{"compound": "gaseous ZnH(tBu)", "method": "PBE0-D3(BJ)", "d(Zn-H), centre to ligand [Å]": 1.532, "d(Zn-C), centre to ligand [Å]": 1.963, "intrinsic atomic orbital charge on the central Zn [e]": 1.06, "central-atom Zn charge from Bader charge analysis [e]": 0.76}
{"compound": "gaseous ZnHPh⁺", "system": "doublet, cation of: hydrido(phenyl)zinc", "method": "ωB97X-D3(BJ)", "distance from the zinc centre to a ligand hydrogen atom [Å]": 1.517, "distance from the zinc centre to a ligand carbon atom [Å]": 2.019, "∠C–Zn–H [°]": 180}